Q: What does PW91 give for delta-tungsten mononitride in P-6m2 (-0.75% (0001) biaxial strain)?
A: The calculated electronic band gap is 0.00 eV.

Q: What does r²SCAN give for MgZn2O3 in P3m1 (P3m1 configuration, 17% heteroatomic pairs)?
A: The ΔE relative to the P3m1 ordered structure (33% unlike pairs) is 1.792 meV atom⁻¹.

Task: estimate the LDA result for antifluorite K2PtCl6 in Fm-3m.
Answer: calculated E_g (direct) 1.455 eV

Task: estimate the GGA-PBE result for HfMoN2 in P-3m1 (-4.5% (0001) biaxial strain).
Answer: mean density of states in a window of roughly ±0.2 eV centred on E_F 0.221 states/eV per atom, average band velocity magnitude at E_F 4.060 10⁵ m/s, total energy per atom referenced to zero strain 86.49 meV atom⁻¹ and mean biaxial stress (tension positive) -30.56 GPa

Task: estimate the GGA-PBEsol result for zinc-blende cadmium sulfide in F-43m (pressure: 6 GPa) (remark: doubtful).
Answer: mean high-frequency relative permittivity 6.320 and directionally averaged long-wavelength refractive index 2.514
Measurements on CdS (hawleyite, F-43m) at ambient pressure find a refractive index of 2.5 (at 589 nm). Measurements on CdS (zincblende, F-43m) at ambient pressure find an electronic permittivity of 5.27.

Q: What does GGA-PBEsol give for BC2As in Pmm2 (+1% (100) biaxial strain)?
A: The volume per atom is 9.3 Å³/atom.

Task: estimate the GGA-PBEsol result for MnMoN2 in P-6m2 (pressure: 9 GPa).
Answer: mean density of states in a window of roughly ±0.4 eV centred on E_F 0.481 states/eV per atom and maximum site-projected spin moment 1.927 μB

Task: estimate the HSEsol result for a free-standing 2D crystal of HfS2 (hafnium disulfide).
Answer: IP 7.04 eV